Calculated properties

Crystal  Case  Theory  Remark  Result
(101) face of alpha-cristobalite SiO2 carrying 4.9 hydroxyls per square nanometre as single silanols  C atom (in a molecule with no bond to the surface; bonded to N and 2 C; C-N 1.37 Å, C-C 1.40 to 1.41 Å) of intact adsorbed benzotriazole, at a coverage of 0.61/nm²  r2SCAN+rVV10  -  height along the surface normal, measured from the adsorbate-free slab's topmost heavy atom 2.0 Å
SrTiO3 (perovskite, 4 f.u.) with Ti-for-Sr substitution (×1) and Sr vacancy (×1)  most stable configuration found, fully relaxed, P1 symmetry, pseudocubic a ≤ b ≤ c, clamped single-domain values at 0 K  DFT-LDA  the same calculation in r2SCAN+rVV10 missed its lab check; omits the quantum motion that keeps real SrTiO3 non-polar  smallest principal component of the static permittivity tensor 15.8; second-largest principal static dielectric constant 28.4; largest eigenvalue of the static dielectric tensor 37.1
amorphous InGa3Zn2O8 capped with amorphous Al2O3  Zn atom (bonded to 4 O at 1.91 to 2.12 Å; 4.7 Å into the amorphous InGa3Zn2O8 from the interface) in a stack  r2SCAN ΔSCF on HSE06 geometries  atoms' shifts narrowly missed their lab check; one small model of the interface  Zn 2p core-electron binding energy shift (ΔCEBE), with the a-InGa3Zn2O8 interior average set to zero -0.35 eV
hydrogen impurity at the CSL Σ9 (114)[1-10] symmetric tilt boundary in fcc iridium  solute coverage of one atom per 1.25 nm²  RPBE  only its sign in r2SCAN was checked against measurements; the parted cell's thin grains changed as it relaxed  Rice-Wang change in work of separation per solute atom, solute at its most stable site on either fracture surface (negative if embrittling) -0.91 eV
InGaZnO4 in a low-density amorphous state at 5.24 g/cm³  O atom (bonded to 1 In, 1 Ga and 1 Zn; 3.67 Å from the defect) at an O vacancy holding two H (charge +2; as one H on metal and a hydroxyl; the missing O was bonded to 1 In, 1 Ga and 1 Zn; nearest metals Ga at 1.6 Å, Zn at 2.0 Å, Zn at 3.0 Å, In at 3.0 Å and In at 3.6 Å)  HSE06 on r2SCAN geometries  such values missed their lab check; a learned potential made the glass  ¹⁷O quadrupolar coupling constant C_Q 5.55 MHz
SiMe3(OH) adsorbed on Ru(0001), with a full layer of H in fcc hollows  undissociated, 0.99 molecules/nm²  r2SCAN+rVV10  -  slab deformation energy 0.01 eV; adsorbate contribution to the deformation energy 0.01 eV; interaction energy of the deformed adsorbate and surface -0.47 eV; nonlocal dispersion contribution to the adsorption energy -0.35 eV
volume diffusion of oxygen in molybdenum  -  RPBE  the same calculation in r2SCAN missed its lab check  E(substitutional O) − E(most stable O state there) 0.15 eV; excess energy of O on an interstitial site over the most favorable O configuration there 0.00 eV
reaction Pt(CH3)2(cod)(g) + SiH3CH3(g) → PtSi(s) + 11/2 C2H2(g) + 13/2 H2(g)  cod: 1,5-cyclooctadiene  ωB97M-V with measured sublimation enthalpies and rev-vdW-DF2's formation energy of the solid  this method missed its lab check  enthalpy of reaction at 298 K 11.09 eV
three-step thermal ALD of Mo3Si with MoO2Cl2, SiH4 and H2 pulses, in that order, on Si-terminated Mo3Si(110)  doses: 10 Pa for 2 s then 100 Pa for 10 s then 100 Pa for 10 s, with 5 s purges  a mean-field microkinetic model on RPBE//rev-vdW-DF2 (worse than guessing on published processes)  this model missed its lab check; some by-products' volatility is assumed; saturation is unsure, as dense layers rebuild the surface; self-limited growth, off the film's composition, with solid SiO2 favoured  net Mo growth per cycle at 300 °C 2.1 atoms/nm²; net Si growth per cycle at 300 °C 4.2 atoms/nm²
the aqueous reaction H3PO4 + SiH(OSiH3)3 → Si(OSiH3)3(OP(O)(OH)2) + H2  undissociated molecules at 1 mol/L in pure water, no explicit solvent  ωB97M-V/C-PCM//B3LYP-D4  checked against only a few measurements  reaction Gibbs energy ΔrG at 25 °C -82.4 kJ mol⁻¹
Ag–Ba pair (neutral atoms, isolated)  lowest electronic state found, relative to the separated-atom limit  scalar-relativistic ωB97M-V  not checked against measurements  pair interaction energy at an interatomic distance of 1.4 Å 49.33 eV; pair interaction energy at an interatomic distance of 1.5 Å 32.81 eV; pair interaction energy at an interatomic distance of 1.6 Å 21.92 eV; pair interaction energy at an interatomic distance of 1.8 Å 9.862 eV; pair interaction energy at an interatomic distance of 2 Å 4.298 eV; pair interaction energy at an interatomic distance of 2.2 Å 1.562 eV
bare Si(100) p(2×2) surface with tilted dimers  Cl atom (bonded to Al) of intact adsorbed AlCl3, at a coverage of 0.85/nm²  HSE06 ΔSCF on r2SCAN+rVV10 geometries  its lab check passed, but had no case like this  EB(Cl 2p3/2) (adsorbate-free surface E_vac = 0, calibrated to one experimental line) 204.48 eV